DFT results

Task: estimate the LAK on r2SCAN geometries result for an O atom (bonded to 1 In, 1 Ga and 1 Zn; 3.37 Å from the defect) at an O vacancy holding one H (charge +1; as H on metal; the missing O was bonded to 3 In; nearest metals In at 2.2 Å, In at 2.2 Å, In at 3.0 Å, Zn at 3.2 Å and In at 3.7 Å) in reduced-density amorphous InGaZnO₄ (ρ = 4.75 g cm⁻³) (remark: such values missed their lab check; a learned potential made the glass).
Answer: ¹⁷O QCC (C_Q) 5.46 MHz

Task: estimate the optB88-vdW//r2SCAN+rVV10 result for MoOCl4 adsorbed on a full inhibitor layer of pyridine (bound by pyridine → C5H4N* + ½ H2; 4.5 per nm²) on bare TiN(100) (1.78 nm² cell) (remark: not checked against measurements; the adsorbed precursor is ionized, so this holds only at about one per cell).
Answer: molecular adsorption energy, E(surface + molecule) − E(surface) − E(molecule) -2.55 eV

Task: estimate the rev-vdW-DF2 result for the band of the skeletal bend at CH bonded to two C and Ru (mixed with the skeletal bend at C bonded to two C and N; 2 modes per cell) at the reacting site after the step aniline → NHPh* + H* (aniline dissociates at a bond to H) on bare Ru(0001) (1.0 nm² cell) (remark: such values missed their lab check in r2SCAN+rVV10; the product may have lower forms).
Answer: harmonic band position averaged over modes with intensities as weights 540 cm^-1

Task: estimate the r2SCAN on r2SCAN+rVV10 geometries result for the reaction Si-H + HF → Si-F + H2 of one molecule with one Si-H bond in hydrogenated amorphous silicon carbide (SiC:H) with 42% H (modelled as Si40C44H60) (mean over 3 typical bonds) (remark: the same calculation in r2SCAN+rVV10 missed its lab check on reaction energies; the glass is a bond-switching model).
Answer: reaction energy (relative to the gas-phase molecule and pristine glass, by-product in the gas phase, negative if exothermic) -1.30 eV

Task: estimate the optB88-vdW//rev-vdW-DF2 result for Me-amd loss from adsorbed Al(Me-amd)(CH₃)₂, giving Al(CH₃)₂* + Me-amd*, on Al/Ni-terminated NiAl(110) (Me-amd: N,N'-dimethylacetamidinate) (remark: this method puts whole depositions too far uphill).
Answer: reaction energy with each species adsorbed separately 0.22 eV

Task: estimate the r2SCAN result for hexagonal Zr₅CSb₃ (P6₃/mcm).
Answer: a 8.406 Å and c-axis lattice parameter 5.872 Å

Q: What does LDA give for Pca2₁ Hf₀.₅Zr₀.₅O₂ with 6.25% Ge on the cation sites ((111) epitaxial film, 0% biaxial strain, alloy modeled by one Hf₁₅Zr₁₅Ge₂O₆₄ SQS) (remark: not checked against measurements)?
A: The εr^S (static, mean) is 23.4, the clamped out-of-plane dielectric constant of the film (static) is 24.1, the one third of the trace of the optical dielectric tensor is 5.29, the εaa(0) at fixed strain, a being the long axis is 19.6, the static dielectric constant along b at fixed strain is 25.6 and the κ along the polar axis c (static, fixed strain) is 25.1.

Q: What does LAK on r2SCAN geometries give for a Zn atom (with a share of the trapped electrons; neighbours O at 1.94, 1.98 and 2.02 Å; nearest metal In at 2.80 Å; 2.51 Å from the defect) at interstitial H (charge -1; as a hydroxyl; nearest metals In at 2.3 Å, Zn at 2.4 Å, In at 2.5 Å, Zn at 2.5 Å and In at 2.7 Å) in amorphous In-Ga-Zn oxide (In:Ga:Zn = 4:1:1) (remark: such values missed their lab check; a learned potential made the glass; it may ionize in a larger cell; metals trap two of the electrons, and in HSE06 such forms are almost never as stable as charge +1)?
A: The ⁶⁷Zn NQCC (C_Q) is 18.5 MHz and the electric-field-gradient (EFG) asymmetry η is 0.12.

Task: estimate the LDA result for Ga-substituted wurtzite Al₀.₇₅Sc₀.₂₅N (8.33% cation-site substitution) (σ = 0, single SQS configuration, Al₃₂Sc₁₂Ga₄N₄₈).
Answer: static dielectric constant perpendicular to c at fixed strain 9.54 and clamped static relative permittivity along the c axis 12.51

Task: estimate the r2SCAN result for an O atom (bonded to 1 In, 1 Ga and 1 Zn; 2.28 Å from the defect) at an O vacancy (charge +2; the missing O was bonded to 3 Ga; nearest metals Ga at 1.9 Å, Ga at 1.9 Å, Ga at 2.4 Å, Zn at 2.7 Å and Zn at 3.1 Å) in a-In–Ga–Zn–O with cation ratio In:Ga:Zn = 1:3:2 (remark: not checked against measurements; a learned potential made the glass; without the cell's charged background, about 0.2 eV higher per unit of positive charge; with the core hole its sign may differ).
Answer: ΔEB(O 1s, initial state) with respect to the pristine-film O average 0.22 eV and initial-state ΔBE(O 1s) vs. the same atom without the defect 0.50 eV

Task: estimate the ωB97M-V/SMD//B3LYP-D4 result for the aqueous cleavage of the Ga-O bond of Ga(OH)2(H2O)-OZn(OH)(H2O)2 (a cluster model of an oxide of In, Ga, Zn or Sn, such as IGZO or ITO) by F⁻ (microsolvated by 3 extra waters, 1 mol/L etchant, metal binds the entering ligand first) (remark: this method missed its lab check; the change with temperature is unreliable; the metal has fewer neighbors than in many solids, so may react far more easily than its film; the metal may hold too few waters; ωB97M-V's barriers on metals are below measured ones; forms with a further bridge, which can be much lower, were left out).
Answer: Gibbs free energy barrier at 80 °C (largest rise from the reactants or any preceding minimum) 40.3 kJ/mol and log10(k_Eyring/s⁻¹) per bond at 80 °C with 1 mol/L etchant 6.9

Task: estimate the r2SCAN+rVV10 result for wurtzite GaN with In on 33.3% of the cation sites (stress-free, one quasi-random Ga32In16N48 cell, single domain) (remark: not checked against measurements).
Answer: e33 0.98 C m⁻², e31 -0.51 C m⁻², e15 -0.37 C m⁻² and e31,f -0.81 C m⁻²